Computed values

With r²SCAN+D3(BJ), we obtain for Ce1 F1 N1 (R-3m) (on the lattice of ThNF) a directionally averaged hole effective mass (harmonic mean) of 1.551 mₑ.